Computed values

* K4P3Br3 (Cm): PET-OMAD-S (machine-learned potential) energy of formation -0.9 eV per atom
* MoSeTe (P3m1): rev-vdW-DF2 energy of formation -0.4 eV per atom